Calculated properties

Ti2NiS4 [C2/m, #12]
functional: r2SCAN meta-GGA
quadrupole coupling size (Ti): 7.89 MHz
highest NQR line (Ti): 1.64 MHz

IrSr2Si [Amm2, #38]
functional: r2SCAN meta-GGA
electrons per atom (filled shells, Ir 5d): 8.5
band centre from the Fermi level (filled shells, Ir 5d): -2.39 eV
electrons per atom (filled shells, Si 3p): 3.4
band centre from the Fermi level (filled shells, Si 3p): -2.72 eV